Simulation summary

The reaction As-As + H2 → As-H + H-As of one molecule with one As-As bond in As₂Se₃ in the amorphous state (at one 2.54 Å bond picked for a low product, with the attacked As bonded to 2 Se and 1 As, and the leaving As to 2 Se and 1 As at angles of 84° and 114° to the bond, in the product) was studied in r2SCAN+rVV10 (remark: a learned potential made the glass), where its As(attacked)–As(leaving) distance equals 3.38 Å, its As–H attack distance (target atom to the attacking atom of the molecule) equals 1.53 Å, its distance between the molecule's attacking and transferred hydrogen atoms equals 4.74 Å and its interatomic distance between the departing As and the migrating H equals 1.53 Å.